- ZrRuPdGa [F-43m]: r²SCAN mean atomic volume 15.9 Å^3/atom
- Pb$_{3}$Hg$_{2}$SSe$_{4}$ [R3m]: PET-OMAD-S (machine-learned potential) mean atomic volume 33.3 Å^3/atom
- ZrRuSi$_{2}$ [R$\bar{3}$m]: GGA-PBEsol mean atomic volume 15.4 Å^3/atom
- MgZn$_{3}$S$_{2}$Se$_{2}$ [Pm]: PBEsol+U mean atomic volume 21.2 Å^3/atom
- PtCu$_{2}$Ga [P4/mmm]: BLYP mean atomic volume 14.5 Å^3/atom
- Mg4PdAl [I422]: LDA mean atomic volume 18.7 Å^3/atom
- Ti$_{6}$BP$_{2}$ [P$\bar{6}$2m]: LDA mean atomic volume 13.3 Å^3/atom
- WCu$_{2}$Ag [P4/mmm]: HSE mean atomic volume 14.3 Å^3/atom
- Co7Al [Fm-3m]: GGA-PBEsol mean atomic volume 10.6 Å^3/atom
- Ca$_{2}$Li$_{2}$SeTeF$_{2}$ [P4mm]: LDA mean atomic volume 17.2 Å^3/atom
- Sc$_{3}$BiSeTe$_{5}$ [Cm], (100) in-plane biaxial strain of +1%: r²SCAN+rVV10 mean atomic volume 30.7 Å^3/atom
- Ti3Ru [Cmcm]: r²SCAN mean atomic volume 15.6 Å^3/atom